formula	symmetry	system	functional	remark	result
beta-silicon nitride	P63/m, hexagonal	defect pair of an interstitial O atom and an interstitial H atom, q = 0, S = 1/2, approximately C1 symmetry	DFT-HSE06	this charge is never the stable one	N↑ − N↓ summed over all H atoms 0.02 electrons; N↑ − N↓ summed over all N atoms 0.39 electrons; N↑ − N↓ summed over all O atoms 0.60 electrons; N↑ − N↓ summed over all Si atoms -0.01 electrons
monoclinic hafnium dioxide	P21/c, monoclinic	defect pair of an interstitial H atom and substitutional Sn on the Hf site, q = 0, S = 1/2, approximately C1 symmetry	r²SCAN on HSE06 geometries	this charge is never the stable one	N↑ − N↓ summed over all H atoms 0.00 electrons; N↑ − N↓ summed over all Hf atoms 0.09 electrons; N↑ − N↓ summed over all O atoms 0.51 electrons; N↑ − N↓ summed over all Sn atoms 0.40 electrons